Calculated properties

Y2FeAu (space group P4/mmm, tetragonal) | DFT-r2SCAN | density of electronic states at εF: 0.80 per eV per atom
Mn2OF3 (space group Amm2, orthorhombic) | r2SCAN+U | density of electronic states at εF: 0.10 per eV per atom
VMnGa2 (space group P4/mmm) | DFT-r2SCAN | density of electronic states at εF: 0.50 per eV per atom
Ti2Cu2Au (space group P4/mbm, tetragonal) | DFT-r2SCAN | density of electronic states at εF: 0.96 per eV per atom